Calculations on a (110) MgO/CaO superlattice in the rock-salt structure (alternating 1 and 1 cation planes, zero stress) with LDA (remark: not checked against measurements) yield an energy relative to 0.5 rock-salt MgO + 0.5 rock-salt CaO of 314.5 meV per formula unit.